Computed values

## a-SiO2 with a free-OH surface coverage of 1.4 groups/nm², etch step (*O)3Si(OH) + HF(g) + H2O(g) → (*O)3SiF + H2O(g) + H2O(g) (HF replacing OH, with H2O as the proton's relay), Si site with initial Si-O bond lengths of 1.62, 1.64, 1.64 and 1.66 Å, cleavage of the 1.62 Å bond, 1.45 nm² surface cell
HSE06-D3(BJ)//r²SCAN+rVV10 with a ωB97M-V cluster correction results
remark: r2SCAN+rVV10 missed its lab check on barriers; a lower adsorbed state, with the proton already passed, may exist; one patch of a glass that a learned potential made; one site of one small amorphous model; other bonds change too; the surface is metastable, as it has a lower form
E_a (from the adsorbed state): 0.66 eV

## otherwise H-covered Si(111), reaction GaCl3(g) → GaCl2* + Cl* (dissociative adsorption) at two neighbouring top atoms (bare Si and bare Si), 1.15 nm² cell
r²SCAN+rVV10 results
remark: this method missed its lab check on barriers; no saddle was found
activation barrier from the start of the path: 0.00 eV